Computed values

## monoclinic ordered Mg0.5Cd0.25Zn0.25Te [No. 8], under uniaxial strain of -1.5% in the [010] direction
PBEsol results
energy relative to the unstrained cell: 0.930 meV/atom
uniaxial stress, positive in tension: -0.622 GPa

## rhombohedral francium yttrium selenide (FrYSe2) [No. 166], under uniaxial strain of +0.8% in the [11-20] direction
mBEEF results
energy relative to the unstrained cell: 0.283 meV/atom
uniaxial stress, positive in tension: 0.443 GPa

## monoclinic ordered Cd0.25Zn0.5Hg0.25Se0.25Te0.75 [No. 8], +2% biaxial strain parallel to (001), zero out-of-plane strain
r²SCAN+D3(BJ) results
energy relative to the unstrained cell: 7.401 meV/atom
mean in-plane stress, positive in tension: 1.913 GPa

## monoclinic lead titanium oxide (Pb2Ti3O8) [No. 12], under biaxial strain of +1% in the (010) plane
SevenNet-l3i5 (machine-learned potential) results
energy relative to the unstrained cell: 1.066 meV/atom
mean in-plane stress, positive in tension: 1.180 GPa

## tetragonal cadmium tin selenide (CdSn3Se4) [No. 123], [100]–[001] shear strain: +1.5%
PET-OMat-S (machine-learned potential) results
energy relative to the unstrained cell: 0.248 meV/atom
shear stress: 0.198 GPa

## delafossite CoO2Pd, under biaxial strain of -0.8% in the (10-10) plane
PET-OMat-S (machine-learned potential) results
energy relative to the unstrained cell: 1.929 meV/atom
mean in-plane stress, positive in tension: -3.625 GPa

## HfAg5 [P4/mmm], +1% biaxial strain in the (001) plane
HSE06 results
remark: doubtful
energy relative to the unstrained cell: 1.230 meV/atom

## rhombohedral ordered Ge0.5Si0.5C [No. 160], [1-100]–[0001] shear strain: +1.2%
WC results
energy relative to the unstrained cell: 0.572 meV/atom
shear stress: 1.295 GPa

## AlBN2 [Pmc21], -1% biaxial strain in the (001) plane
PBEsol results
energy relative to the unstrained cell: 3.012 meV/atom
mean in-plane stress, positive in tension: -5.984 GPa

## trigonal AlB2N3 [No. 156], under biaxial strain of +2% in the (11-20) plane
PET-OMAD-S (machine-learned potential) results
energy relative to the unstrained cell: 12.16 meV/atom
mean in-plane stress, positive in tension: 12.71 GPa

## 3R-molybdenum(IV) selenide, under uniaxial strain of -1.6% in the [0001] direction
rev-vdW-DF2 results
energy relative to the unstrained cell: 0.920 meV/atom
uniaxial stress, positive in tension: -0.790 GPa

## half-Heusler GePtTi, +1.6% biaxial strain parallel to (001), zero out-of-plane strain
r2SCAN results
energy relative to the unstrained cell: 9.409 meV/atom
mean in-plane stress, positive in tension: 5.409 GPa